B3 magnesium selenide | DFT (LDA) | calculated band-gap energy: 2.40 eV [measured: band gap 4.05 eV (zinc blende, 300 K)]